{"formula": "cubic CuI(110) deposited on NbRuSb(110)", "xc": "r2SCAN+rVV10 with HSE06 band edges", "valence band offset (CuI relative to NbRuSb) [eV]": -0.562, "conduction band offset (CuI relative to NbRuSb) [eV]": 1.00}
{"formula": "Ti5Al2C3(0001)/4H SiC(0001)B junction, coincidence cell 2", "xc": "r2SCAN+rVV10", "shortest distance across the interface [Å]": 2.31, "interface dipole (ID) [eV]": -0.406}
{"formula": "ScPt3(110)/1T'-MoTe2(001) junction", "xc": "r2SCAN+rVV10", "work of separation (WoS) [J/m2]": 1.73, "shortest distance across the interface [Å]": 2.54, "work function of ScPt3 minus that of MoTe2 [eV]": 0.0996}
{"formula": "VB2(10-11)/AlTi4N3(0001) junction", "xc": "r2SCAN+rVV10", "work of separation (WoS) [J/m2]": 4.85, "shortest distance across the interface [Å]": 2.14, "work function of VB2 minus that of AlTi4N3 [eV]": -0.156}
{"formula": "interface of AgNbO3 with Ba0.5Sr0.5Zr0.25Hf0.75O3 (substrate: PrScO3(001))", "xc": "a dielectric-dependent hybrid+SOC", "valence band offset (AgNbO3 relative to Ba0.5Sr0.5Zr0.25Hf0.75O3) [eV]": 1.15, "calculated band gap of AgNbO3 [eV]": 2.21, "calculated band gap of Ba0.5Sr0.5Zr0.25Hf0.75O3 [eV]": 5.88}
{"formula": "SnO2(100) with an AuSn(10-11) overlayer, coincidence cell 2", "xc": "r2SCAN+rVV10 with HSE06 band edges", "remark": "this method failed a lab check: a barrier's change between two metals on one substrate", "n-type Schottky barrier height [eV]": -0.368, "p-type Schottky barrier height [eV]": 3.22}
{"formula": "NiSi2(110)/c-BN(100) junction, coincidence cell 2", "xc": "r2SCAN+rVV10", "remark": "this method failed a lab check: work of separation", "work of separation (WoS) [J/m2]": 2.52}
{"formula": "LaYScAlO6", "sg": "P42", "xc": "evGW0 from r2SCAN", "E_g^dir (evGW₀) [eV]": 8.24}